- In3ScSe6 [R3m]: PET-OMat-S+D3(BJ) (machine-learned potential) formation energy -0.78 eV/atom
- chalcopyrite AIS: evGW0@r2SCAN computed band gap 1.48 eV [experiment: band gap = 1.9 eV (chalcopyrite, 298 K, low-temperature form)]
- MnV2 [I4/mmm], -1.5% biaxial strain in the (110) plane: optB88-vdW volume 12.0 Å³/atom
- ordered MoSi0.5Ge1.5 [Amm2]: r²SCAN (remark: doubtful) resistivity at 300 K 24.0 μΩ cm